Crystal	Symmetry	System	Functional	Strain normal to the (110) plane [%]
C11b Cr2Al	I4/mmm	+1.6% biaxial strain in the (110) plane	r²SCAN	-0.967
GaZn2NaO4	I-42m	+2% biaxial strain in the (110) plane	r²SCAN	-2.079